thermal ALD of Pt on Pt(111) from PtF6, then H2, doses: 10 Pa for 2 s then 100 Pa for 10 s, with 5 s purges by a mean-field microkinetic model on r2SCAN+rVV10//rev-vdW-DF2 (worse than guessing on published processes) (remark: this model missed its lab check; self-limited growth; the outcome rests on a by-product's vapour pressure, which is very unsure) -> net GPC (Pt, 200 °C) 3.1 atoms/nm²